Simulation summary

## Sc4CoAs (Pnma, No. 62)
r²SCAN results
remark: the magnetic order is undecided
max. atomic moment: 0.44 μ_B
magnetic polarization J: 0.12 T
magnitude of the spin polarisation P at the Fermi energy: 23 %
lowest energy among non-FM spin configurations, referenced to FM: 1 meV per magnetic atom

## Mn2Sb3O6Br (P2/c, No. 13)
r²SCAN+U+rVV10 results
max. atomic moment: 4.10 μ_B
magnetic polarization J: 0.00 T
lowest energy among non-FM spin configurations, referenced to FM: -16 meV per magnetic atom

## FeNb3Se6 (P6322, No. 182)
r²SCAN results
max. atomic moment: 3.24 μ_B
magnetic polarization J: 0.00 T
magnitude of the spin polarisation P at the Fermi energy: 0.00 %
lowest energy among non-FM spin configurations, referenced to FM: -6 meV per magnetic atom

## Cs4Cu3F10 (C2/m)
r²SCAN+U+rVV10 results
max. atomic moment: 0.79 μ_B
magnetic polarization J: 0.00 T
lowest energy among non-FM spin configurations, referenced to FM: -3 meV per magnetic atom